Co3Ga2Al intermetallic [I4/mmm], I4/mmm order with 67% unlike pairs
functional: MS-B86bl
remark: doubtful: it includes the strain energy of another functional's geometry
total energy with respect to the P4/mmm-ordered phase: -1.679 meV atom⁻¹

Sr4TeSe3 [I4/mmm]
functional: HSE06
total energy with respect to the P4/mmm-ordered phase: 2.462 meV atom⁻¹